r2SCAN+SOC predicts that Ti substituting for V in VIr3 (Pm-3m) (1 in 8) has a density of states within about 0.4 eV of the Fermi energy of 0.566 states/eV per atom. SCAN gives IrSn2 (Fm-3m) a density of states within about 0.4 eV of the Fermi energy of 0.414 states/eV per atom. HSE06 predicts that neutral Pt on the Ge site (Pt_Ge) (site 3 of 3) in Pd4PtNiGe3 (P1) (27-atom host supercell) has a density of states within about 0.4 eV of the Fermi energy of 0.316 states/eV per atom. HSE06 predicts that In on the Ti site (In_Ti) in δ′-Ti2N (on 1 of 20 sublattice sites) has a density of states within about 0.4 eV of the Fermi energy of 0.349 states/eV per atom. r2SCAN+SOC gives ordered Sr0.5Ca0.5PdP (Pmm2) a density of states within about 0.4 eV of the Fermi energy of 0.423 states/eV per atom. PBEsol gives a neutral missing Ag atom (V_Ag) (site 1 of 2) in Ag2ZnAsS4 (I-4) (32-atom host supercell) a density of states within about 0.4 eV of the Fermi energy of 0.309 states/eV per atom. r²SCAN predicts that a neutral missing Sn atom (V_Sn) (site 1 of 3) in Ba2Pd3AuSn4 (P-4m2) (30-atom host supercell) has a density of states within about 0.4 eV of the Fermi energy of 0.544 states/eV per atom. PBEsol gives ZrRhSn (P-62c) a density of states within about 0.4 eV of the Fermi energy of 0.415 states/eV per atom. r²SCAN gives Ni substituting for Co in Ru2CoCu2Al5 (P4mm) (1 in 4) (remark: doubtful) a density of states within about 0.4 eV of the Fermi energy of 0.351 states/eV per atom and a cell spin magnetic moment of 1.623 μB. HSE06 predicts that In substituting for Si in Co2ZrSi2 (I4/mmm) (1 in 10) has a density of states within about 0.4 eV of the Fermi energy of 0.313 states/eV per atom. r²SCAN gives Ta5B2P (Fmmm) a density of states within about 0.4 eV of the Fermi energy of 0.197 states/eV per atom. r2SCAN+SOC gives Sc3HfAl8 (P3m1) a density of states within about 0.4 eV of the Fermi energy of 0.479 states/eV per atom. BEEF-vdW predicts that neutral Ni on the Ge site (Ni_Ge) in SrNi2Ge (P6_3/mmc) (32-atom host supercell) has a density of states within about 0.4 eV of the Fermi energy of 0.656 states/eV per atom. r2SCAN+SOC predicts that a neutral Nb vacancy (site 2 of 2) in Ta10Nb3 (P-1) (26-atom cell) has a density of states within about 0.4 eV of the Fermi energy of 1.247 states/eV per atom. HSE06 gives a neutral missing In atom (V_In) in Hf3InN (Cmcm) (30-atom host supercell) a density of states within about 0.4 eV of the Fermi energy of 0.414 states/eV per atom. HISS gives a neutral missing Ge atom (V_Ge) (site 6 of 6) in SnSi6CGe6 (P1) (28-atom host supercell) a density of states within about 0.4 eV of the Fermi energy of 0.144 states/eV per atom.